{"compound": "hexagonal NbPtZn", "space_group": "P6_3/mmc", "method": "r2SCAN", "plasma frequency [eV]": 5.06, "rms Fermi velocity [×10⁵ m/s]": 7.01, "resistivity times mean free path [×10⁻¹⁶ Ω m²]": 14.4, "lowest plasma frequency [eV]": 3.71, "highest plasma frequency [eV]": 7.03, "resistivity times mean free path along best axis [×10⁻¹⁶ Ω m²]": 9.47}
{"compound": "tetragonal Ti4TaC4", "space_group": "I4/m", "method": "r2SCAN", "plasma frequency [eV]": 3.73, "rms Fermi velocity [×10⁵ m/s]": 3.75, "resistivity times mean free path [×10⁻¹⁶ Ω m²]": 14.1, "lowest plasma frequency [eV]": 3.26, "highest plasma frequency [eV]": 3.94, "resistivity times mean free path along best axis [×10⁻¹⁶ Ω m²]": 12.7}
{"compound": "tetragonal Sc2IrPt", "space_group": "P4/mmm", "method": "r2SCAN", "plasma frequency [eV]": 5.96, "rms Fermi velocity [×10⁵ m/s]": 7.62, "resistivity times mean free path [×10⁻¹⁶ Ω m²]": 11.1, "lowest plasma frequency [eV]": 5.09, "highest plasma frequency [eV]": 7.40, "resistivity times mean free path along best axis [×10⁻¹⁶ Ω m²]": 7.62}
{"compound": "monoclinic Pd8SbSe2", "space_group": "C2/m", "method": "r2SCAN", "plasma frequency [eV]": 3.06, "rms Fermi velocity [×10⁵ m/s]": 3.60, "resistivity times mean free path [×10⁻¹⁶ Ω m²]": 20.4, "lowest plasma frequency [eV]": 2.63, "highest plasma frequency [eV]": 3.42, "resistivity times mean free path along best axis [×10⁻¹⁶ Ω m²]": 16.8}
{"compound": "orthorhombic Sc3Bi2Se", "space_group": "Fddd", "method": "r2SCAN", "plasma frequency [eV]": 3.05, "rms Fermi velocity [×10⁵ m/s]": 4.57, "resistivity times mean free path [×10⁻¹⁶ Ω m²]": 25.1, "lowest plasma frequency [eV]": 2.87, "highest plasma frequency [eV]": 3.18, "resistivity times mean free path along best axis [×10⁻¹⁶ Ω m²]": 22.9}
{"compound": "Ba2Ga3Si", "space_group": "P-6m2", "method": "r2SCAN", "plasma frequency [eV]": 3.12, "rms Fermi velocity [×10⁵ m/s]": 4.49, "resistivity times mean free path [×10⁻¹⁶ Ω m²]": 23.8, "lowest plasma frequency [eV]": 1.17, "highest plasma frequency [eV]": 3.73, "resistivity times mean free path along best axis [×10⁻¹⁶ Ω m²]": 16.8}
{"compound": "orthorhombic Sc6RhPd2", "space_group": "Immm", "method": "r2SCAN", "plasma frequency [eV]": 1.62, "rms Fermi velocity [×10⁵ m/s]": 1.61, "resistivity times mean free path [×10⁻¹⁶ Ω m²]": 34.1, "lowest plasma frequency [eV]": 1.44, "highest plasma frequency [eV]": 1.71, "resistivity times mean free path along best axis [×10⁻¹⁶ Ω m²]": 29.7}
{"compound": "Mg2RhSi2", "space_group": "C2/m", "method": "r2SCAN", "plasma frequency [eV]": 4.01, "rms Fermi velocity [×10⁵ m/s]": 6.17, "resistivity times mean free path [×10⁻¹⁶ Ω m²]": 20.1, "lowest plasma frequency [eV]": 2.96, "highest plasma frequency [eV]": 5.28, "resistivity times mean free path along best axis [×10⁻¹⁶ Ω m²]": 12.7}
{"compound": "tetragonal ZrPt9Sb2", "space_group": "P4/mmm", "method": "r2SCAN", "plasma frequency [eV]": 2.93, "rms Fermi velocity [×10⁵ m/s]": 3.06, "resistivity times mean free path [×10⁻¹⁶ Ω m²]": 20.6, "lowest plasma frequency [eV]": 2.33, "highest plasma frequency [eV]": 3.19, "resistivity times mean free path along best axis [×10⁻¹⁶ Ω m²]": 18.1}
{"compound": "ScMn6P4", "space_group": "P-6m2", "method": "r2SCAN", "plasma frequency [eV]": 1.66, "rms Fermi velocity [×10⁵ m/s]": 1.83, "resistivity times mean free path [×10⁻¹⁶ Ω m²]": 34.9, "lowest plasma frequency [eV]": 1.58, "highest plasma frequency [eV]": 1.81, "resistivity times mean free path along best axis [×10⁻¹⁶ Ω m²]": 28.4}
{"compound": "tetragonal MnNiGa2", "space_group": "P4/mmm", "method": "r2SCAN", "plasma frequency [eV]": 5.58, "rms Fermi velocity [×10⁵ m/s]": 5.91, "resistivity times mean free path [×10⁻¹⁶ Ω m²]": 10.3, "lowest plasma frequency [eV]": 5.02, "highest plasma frequency [eV]": 6.57, "resistivity times mean free path along best axis [×10⁻¹⁶ Ω m²]": 9.38}
{"compound": "Y2Rh3PdGe4", "space_group": "P-4m2", "method": "r2SCAN", "plasma frequency [eV]": 4.04, "rms Fermi velocity [×10⁵ m/s]": 4.91, "resistivity times mean free path [×10⁻¹⁶ Ω m²]": 15.7, "lowest plasma frequency [eV]": 2.50, "highest plasma frequency [eV]": 4.62, "resistivity times mean free path along best axis [×10⁻¹⁶ Ω m²]": 12.0}
{"compound": "tetragonal Pa2InSb3", "space_group": "P-4m2", "method": "r²SCAN+rVV10", "plasma frequency [eV]": 1.44, "rms Fermi velocity [×10⁵ m/s]": 2.09, "resistivity times mean free path [×10⁻¹⁶ Ω m²]": 57.0, "lowest plasma frequency [eV]": 1.29, "highest plasma frequency [eV]": 1.70, "resistivity times mean free path along best axis [×10⁻¹⁶ Ω m²]": 49.6}
{"compound": "tetragonal ScIr4Ge2", "space_group": "P4_2/mnm", "method": "r2SCAN", "plasma frequency [eV]": 3.35, "rms Fermi velocity [×10⁵ m/s]": 3.73, "resistivity times mean free path [×10⁻¹⁶ Ω m²]": 18.1, "lowest plasma frequency [eV]": 2.97, "highest plasma frequency [eV]": 4.00, "resistivity times mean free path along best axis [×10⁻¹⁶ Ω m²]": 12.0}
{"compound": "orthorhombic Fe3IrPt4", "space_group": "Pmma", "method": "r2SCAN", "plasma frequency [eV]": 3.34, "rms Fermi velocity [×10⁵ m/s]": 3.24, "resistivity times mean free path [×10⁻¹⁶ Ω m²]": 16.4, "lowest plasma frequency [eV]": 2.73, "highest plasma frequency [eV]": 4.08, "resistivity times mean free path along best axis [×10⁻¹⁶ Ω m²]": 12.5}
{"compound": "cubic ScRu2Si", "space_group": "Fm-3m", "method": "r2SCAN", "plasma frequency [eV]": 4.67, "rms Fermi velocity [×10⁵ m/s]": 3.70, "resistivity times mean free path [×10⁻¹⁶ Ω m²]": 8.87}
{"compound": "tetragonal Ba5Ca4", "space_group": "I4/mmm", "method": "r2SCAN", "plasma frequency [eV]": 1.71, "rms Fermi velocity [×10⁵ m/s]": 2.62, "resistivity times mean free path [×10⁻¹⁶ Ω m²]": 47.8, "lowest plasma frequency [eV]": 1.34, "highest plasma frequency [eV]": 2.28, "resistivity times mean free path along best axis [×10⁻¹⁶ Ω m²]": 27.6}
{"compound": "tetragonal SrFeAuP", "space_group": "P4/nmm", "method": "r2SCAN", "plasma frequency [eV]": 2.60, "rms Fermi velocity [×10⁵ m/s]": 3.94, "resistivity times mean free path [×10⁻¹⁶ Ω m²]": 34.5, "lowest plasma frequency [eV]": 1.26, "highest plasma frequency [eV]": 3.06, "resistivity times mean free path along best axis [×10⁻¹⁶ Ω m²]": 26.0}
{"compound": "orthorhombic LuAu3", "space_group": "Pmmn", "method": "r2SCAN", "plasma frequency [eV]": 5.33, "rms Fermi velocity [×10⁵ m/s]": 7.96, "resistivity times mean free path [×10⁻¹⁶ Ω m²]": 14.7, "lowest plasma frequency [eV]": 4.80, "highest plasma frequency [eV]": 5.59, "resistivity times mean free path along best axis [×10⁻¹⁶ Ω m²]": 13.3}
{"compound": "monoclinic PdAu6In2", "space_group": "C2/m", "method": "r2SCAN", "plasma frequency [eV]": 6.83, "rms Fermi velocity [×10⁵ m/s]": 10.8, "resistivity times mean free path [×10⁻¹⁶ Ω m²]": 11.8, "lowest plasma frequency [eV]": 6.17, "highest plasma frequency [eV]": 7.42, "resistivity times mean free path along best axis [×10⁻¹⁶ Ω m²]": 9.95}
{"compound": "orthorhombic Sc12Ni5In", "space_group": "Immm", "method": "r2SCAN", "plasma frequency [eV]": 1.74, "rms Fermi velocity [×10⁵ m/s]": 1.57, "resistivity times mean free path [×10⁻¹⁶ Ω m²]": 28.4, "lowest plasma frequency [eV]": 1.41, "highest plasma frequency [eV]": 2.12, "resistivity times mean free path along best axis [×10⁻¹⁶ Ω m²]": 21.8}
{"compound": "BaZnAl", "space_group": "Cmcm", "method": "r²SCAN+rVV10", "plasma frequency [eV]": 3.76, "rms Fermi velocity [×10⁵ m/s]": 5.78, "resistivity times mean free path [×10⁻¹⁶ Ω m²]": 21.0, "lowest plasma frequency [eV]": 2.72, "highest plasma frequency [eV]": 4.23, "resistivity times mean free path along best axis [×10⁻¹⁶ Ω m²]": 17.7}
{"compound": "tetragonal Ti5Tc4Cu", "space_group": "P4/mmm", "method": "r2SCAN", "plasma frequency [eV]": 4.79, "rms Fermi velocity [×10⁵ m/s]": 3.94, "resistivity times mean free path [×10⁻¹⁶ Ω m²]": 9.98, "lowest plasma frequency [eV]": 4.35, "highest plasma frequency [eV]": 4.99, "resistivity times mean free path along best axis [×10⁻¹⁶ Ω m²]": 8.52}
{"compound": "orthorhombic Sr3Zn2Ga9", "space_group": "Immm", "method": "r2SCAN", "plasma frequency [eV]": 4.42, "rms Fermi velocity [×10⁵ m/s]": 6.89, "resistivity times mean free path [×10⁻¹⁶ Ω m²]": 18.6, "lowest plasma frequency [eV]": 3.88, "highest plasma frequency [eV]": 4.73, "resistivity times mean free path along best axis [×10⁻¹⁶ Ω m²]": 16.4}